First-principles data

| Compound | System | Functional | Remark | Result |
|---|---|---|---|---|
| Sn(NEtMe)4 adsorbed on α-cristobalite SiO2(101) with 4.9 single silanols per nm² | coverage 0.61 × 10¹⁴ cm⁻², molecular state | r²SCAN+rVV10 | - | net Bader charge on the adsorbate 0.18 e; vacuum level shift on adsorption -1.07 eV |
| the aqueous cleavage of the Si-N bond of Si(NHSiH3)2(OH)-NHSiH3 (a cluster model of silicon nitride) by water (helped by H3PO4) | 3 further explicit waters, etchant at 1 mol/L, associative path | ωB97M-V/C-PCM//B3LYP-D4 | this method missed its lab check; ωB97M-V's Si-N barriers are far below those from measured etch rates | Gibbs energy barrier at 25 °C (largest rise from the reactants or any minimum reached first) 65.9 kJ/mol; log10 of the Eyring rate per bond in s⁻¹ (25 °C, 1 mol/L of etchant) 1.3 |
| zinc-blende Si₀.₅Ge₀.₅ | substitutional platinum impurity at the silicon site, ordered alloy, total magnetic moment 1 μB for q = -1 and 0 μB for q = -2 | HISS | the same atoms are lower as another defect; the spin is unsure; such values missed their lab check | emission width at 0 K (hole capture at charge -2) 0.11 eV |
| surface reaction SiHCl₃(ads) → SiCl₃(ads) + H(ads) on Ni/Si-terminated NiSi(111) with 2.6 Si adatoms per nm² | in-plane cell area 1.16 nm² | rev-vdW-DF2 | this method missed its lab check on clean surfaces' barriers | activation barrier from the adsorbed reactant 0.44 eV; energy of the transition state relative to the gas-phase reactant 0.03 eV; energy of the transition state less that on the clean surface, both relative to the gas 0.14 eV |
| *HF → *F + *H on TiSi₂(021) (C49 phase, Si-terminated, a < c < b) | - | harmonic transition-state theory on optB88-vdW//rev-vdW-DF2 | the same calculation in rev-vdW-DF2 missed its lab check on barriers | log10 of the forward rate constant in s⁻¹ (200 °C) 12.3; log10 of the forward rate constant in s⁻¹ (300 °C) 12.2; log10 of the forward rate constant in s⁻¹ (400 °C) 12.0; log10 of the backward rate constant in s⁻¹ (300 °C, per site at unit coverages) -0.1; log10 of the reaction probability per collision from the gas (300 °C) -0.2 |
| attack of aqueous HF on Ge(SiH₃)(OH)₂–H (molecular model of SiGe) with Ge–H bond rupture | direct mechanism with no adduct intermediate, 3 additional explicit waters, etchant concentration 1 mol/L | r²SCAN-D4/SMD//B3LYP-D4 | this method missed its lab check; the change with temperature is unreliable; a lower path may exist; ωB97M-V's barriers for Ge and SiGe are far above those from measured etch rates | log10 of the Eyring rate per bond in s⁻¹ (80 °C, 1 mol/L of etchant) -1.7 |
| dissociation of gas-phase NbOBr₂⁺ into NbOBr⁺ and Br | - | ωB97M-V//ωB97X-D3(BJ) | not checked against measurements | dissociation energy at 0 K 3.30 eV |
| otherwise clean Ge(001)-2×1 in which the first atom's dimer partner is one Sn atom | reaction H* + H* → H2(g) (recombinative desorption) at neighbouring atoms of two dimers in one row (Ge-H and Ge-H), A = 2.56 nm² per surface cell | RPBE//r²SCAN+rVV10 | r2SCAN+rVV10 missed its lab check on barriers | activation barrier 1.34 eV; reverse barrier (from the adsorbed products) 0.80 eV |
| Sr and Ge co-doped wurtzite GaN (8.33% and 8.33% of cation sites, respectively) | zero stress, one Ga₄₀Sr₄Ge₄N₄₈ special quasirandom structure (SQS), single-domain | r2SCAN | the same calculation in r2SCAN+rVV10 missed its lab check | piezoelectric constant d33 3.1 pm/V; piezoelectric constant d31 -1.4 pm/V; piezoelectric constant d15 -4.0 pm/V; piezoelectric constant d33,f of a clamped film (along c) 2.21 pm/V |
| a 3-atom Ir cluster on bare WC(0001), ending in W | unreacted with the surface | RPBE | the same calculation in r2SCAN+rVV10 missed its lab check | energy of the heaped or upright form less the flat-lying form 3.22 eV |
| NH₃ adsorption on the pristine 2×1 diamond(100) surface with symmetric dimers | coverage 0.99 × 10¹⁴ cm⁻², molecular state | r²SCAN+rVV10 | - | shortest bond from adsorbate N to surface C 1.51 Å; largest change in N-H bond length on adsorption 0.023 Å |
| the reaction CCN* → CN* + C* on Rh(111) | - | r²SCAN+rVV10//rev-vdW-DF2 | not checked against measurements; the slab's lower magnetic state isn't used | reaction energy (each species adsorbed separately) -0.38 eV |
| amorphous multicomponent oxide with In, Ga and Zn cations in a mole ratio of 3:2:1 | In atom (bonded to 5 O; 3.48 Å from the defect) at an O vacancy holding one H (charge -1; as H on metal; the missing O was bonded to 2 In, 1 Ga and 1 Zn; nearest metals Ga at 2.1 Å, In at 2.1 Å, Zn at 2.4 Å, In at 2.5 Å and In at 3.6 Å) | HSE06 on r²SCAN geometries | such values missed their lab check, which had only other elements; a learned potential made the glass; metals trap two of the electrons, and in HSE06 such forms are almost never as stable as charge +1; includes a lasting rearrangement of the glass | quadrupole coupling C_Q of ¹¹⁵In -232 MHz |
| reaction NiCp(NO)* → Ni(cyclo[CCHCHCHCH])(NO)* + H* on Ni(111) | - | optB88-vdW//rev-vdW-DF2 | the same calculation in rev-vdW-DF2 missed its lab check | activation barrier from the adsorbed reactant 0.89 eV; energy of the transition state relative to the gas-phase reactant -1.35 eV |
| Mo(CO)6 adsorbed on W(110), with half a layer of O in threefold hollows (2×1) | coverage 0.88 per nm², intact | r²SCAN+rVV10 | at best metastable, as a reacted form is lower in r2SCAN+rVV10; a bond of the surface opens | net Bader charge on the adsorbate -1.89 e; work function change on adsorption -0.13 eV |
| α-PbO2-type TiO2 with 4 Sc for Ti and 4 Sb for Ti in 8 formula units | lowest arrangement found, stress-free | LDA | the same calculation in r2SCAN+rVV10 missed its lab check; these methods wrongly put other TiO2 phases below rutile; the α-PbO2-type cell's phonons weren't tested | energy relative to the rutile phase -15.4 meV per formula unit |
| gas-phase reaction Mo(CO)5 + Si(NH2)(OSiH3)3 → MoH(NHSi(OSiH3)3)(CO)5 | second reactant: a molecular model of an amino group on oxide; surface modeled: silicon oxynitride | PBE0-D3(BJ)//ωB97X-D3(BJ) | not checked against measurements; the pair has a much lower bound form, so the molecule may stay on the site instead; the product's new H bridges the metal and a ligand's carbon | reaction enthalpy at 298 K 47.4 kJ/mol |
| (2×1)-reconstructed Si(100) carrying one Cl on every dimer atom | etch step (*Si)2SiCl2 + Cl2(g) → (*Si)SiCl3 + *SiCl (Cl2 breaking the Si-Si back bond; once the site has reacted with 1 Cl2), surface area of 1.18 nm² per cell | r²SCAN+rVV10 | this method missed its lab check on barriers; a lower path may exist; includes the strain of a crowded layer | activation barrier (from the adsorbed state) 0.63 eV; transition-state energy (relative to the separated reactants) 0.41 eV; reverse barrier 3.17 eV; overall barrier (largest rise from any state to a later one) 0.63 eV |
| a shorted capacitor of polar (Pca21) Hf0.5Zr0.5O2 (111) between Pt(111) electrodes | 6 cation planes thick, ordered alloy, fcc Pt strained to fit the film, abrupt single-domain model, polarization counted from cubic fluorite, polarized from bottom to top, with one O vacancy in the outermost layer at the top interface, one per 45 Å², neutral cell | PBEsol with a finer k-mesh on r²SCAN+rVV10 geometries | not checked against measurements; an electrode reconstructed | vacancy formation energy (relative to O2 at 0 K, uncorrected) 2.53 eV |
| alpha-Si₃N₄ | phosphorus interstitial defect, chemical potentials referenced to the elemental phases | r²SCAN with HSE06 band edges | a lower state may be missing; not checked against measurements | formation energy with Fermi level in mid gap 5.35 eV; most stable charge with Fermi level in mid gap 0.00 e |
| the gas-phase dissociative ionization e⁻ + GaCpMe → GaMe⁺ + Cp + 2 e⁻ | - | CCSD(T)//ωB97X-D3(BJ) | not checked against measurements | thermochemical threshold energy at 0 K 9.13 eV |
| pyrrole adsorbed on bare Mo(110) | coverage 0.89 × 10¹⁴ cm⁻², molecular state | r²SCAN+rVV10 | - | deformation energy of the surface 0.28 eV; deformation energy of the adsorbate 2.86 eV; interaction energy of the deformed adsorbate and surface -5.63 eV; nonlocal dispersion term of the adsorption energy -0.56 eV |
| aqueous cleavage of the Si-O bond of Si(OSi(OH)3)(OH)2-OSi(OH)3 (a cluster model of SiO2) by HF with H3O⁺ | with 3 extra water molecules treated explicitly, 1 mol L⁻¹ preassembled etchant, via an associative pathway | ωB97M-V/SMD//B3LYP-D4 | this method missed its lab check | electronic energy of the reactant complex relative to the separated reactants -63.9 kJ/mol; electronic energy of the first transition state relative to the separated reactants (Si-F forms and H transfer) -29.2 kJ/mol; electronic energy of the first intermediate relative to the separated reactants (adduct) -66.1 kJ/mol; electronic energy of the second transition state relative to the separated reactants (H transfer) -35.9 kJ/mol; electronic energy of the second intermediate relative to the separated reactants (adduct) -35.5 kJ/mol; electronic energy of the third transition state relative to the separated reactants (H transfer) -41.1 kJ/mol |
| bilayer-stepped 4H-SiC(000-1), otherwise H-saturated | reaction CH3* + H* → CH4(g) (recombinative desorption) at two neighbouring atoms of a step's edge (Si-CH3 and Si-H), A = 2.62 nm² per surface cell | transition-state theory on HSE06-D3(BJ)//r²SCAN+rVV10 | r2SCAN+rVV10 missed its lab check on barriers; a spin crossing wasn't calculated; a state with two lone dangling bonds may have a lower, spin-polarized form | log10 of the rate constant of crossing the barrier in s⁻¹ (1100 °C) 0.6; log10 of the rate constant of crossing the barrier in s⁻¹ (1350 °C) 2.6; log10 of the rate constant of crossing the barrier in s⁻¹ (1600 °C) 4.1 |